DFT results

LaAgTe2 (lanthanum silver telluride) (P21/c, no. 14)
functional: MPB, on r²SCAN with the gap of HSE06
least pitch of two waveguides at 1310 nm: 914 nm

MgZn2Se3 (magnesium zinc selenide) (Cc, no. 9)
functional: MPB, on r²SCAN+rVV10 with the gap of HSE06
least pitch of two waveguides at 1310 nm: 1559 nm

Ga2Mg2Te2S3 (P-3m1, no. 164)
functional: MPB, on r²SCAN+rVV10 with the gap of HSE06
least pitch of two waveguides at 1310 nm: 1329 nm

CdI2-type silicon disulfide
functional: MPB, on r²SCAN with the gap of HSE06
least pitch of two waveguides at 1310 nm: 1228 nm

MgZn2Te3 (magnesium zinc telluride) (Cc, no. 9)
functional: MPB, on r²SCAN+rVV10 with the gap of HSE06
least pitch of two waveguides at 1310 nm: 1311 nm

CaBe2N2 (calcium beryllium nitride) (I4/mcm, no. 140)
functional: MPB, on r²SCAN with the gap of HSE06
least pitch of two waveguides at 1310 nm: 1847 nm

MgHfN2 (magnesium hafnium nitride) (I41/amd, no. 141)
functional: MPB, on r²SCAN with the gap of HSE06
least pitch of two waveguides at 1310 nm: 1266 nm

AgAlSeS (I212121)
functional: MPB, on r²SCAN with the gap of HSE06
least pitch of two waveguides at 1310 nm: 1528 nm

Mg2AuInS4 (magnesium gold indium sulfide) (Cm, no. 8)
functional: MPB, on r²SCAN with the gap of HSE06
least pitch of two waveguides at 1310 nm: 1496 nm

CdCu2SiTeS3 (Cm, no. 8)
functional: MPB, on r²SCAN with the gap of HSE06
least pitch of two waveguides at 1310 nm: 1206 nm